Simulation summary

Formula & System & Method & Remark & Hafnium 4f7/2 ionisation energy referred to the adsorbate-free surface's vacuum level after calibration against a single measured line [eV] \\
\hline
pristine (001) facet of m-HfO2 & surface Hf atom (bonded to 5 O, and to O of the adsorbate; 0.9 Å below the adsorbate-free surface's top heavy atom) beside intact adsorbed EtOH, θ = 0.95 nm⁻² & HSE06 ΔSCF on r²SCAN+rVV10 geometries & its lab check passed, but had no case like this; the surface is metastable, as it has a lower form; its calibration, in a metal, may not carry over; at best metastable, as a reacted form is lower; less sure for a transition metal in a compound & 22.23 \\